{"compound": "ordered In0.25Al0.75As", "space_group": "P-43m", "system": "zinc interstitial (Zn_i), an ordered alloy", "method": "DD-RSH-CAM", "remark": "a further charge may be stable; a lower state may be missing; this method missed its lab check", "maximum stable charge state, q_max [e]": 2, "lowest thermodynamically stable charge state [e]": 0.00}
{"compound": "ordered AlSb0.75As0.25", "space_group": "P-43m", "system": "tantalum replacing aluminum (TaAl), an ordered alloy", "method": "DD-RSH-CAM", "maximum stable charge state, q_max [e]": 1, "lowest thermodynamically stable charge state [e]": 0.00}